tetragonal La₂Ir₄CuSi₃ in P4̄m2, neutral Ir vacancy (site 2 of 3), supercell of 30 atoms; GGA-PBEsol; DOS within ~0.4 eV of EF 0.526 states/eV per atom
TaPt3S4Se4 in P3m1; TM; DOS within ~0.4 eV of EF 0.216 states/eV per atom